{"formula": "ZnRhCa", "sg": "C2/m", "case": "neutral missing Ca atom, relative to the pure elements, supercell of 36 atoms", "xc": "MACE-MPA-0 (machine-learned potential)", "formation energy [eV]": 1.35}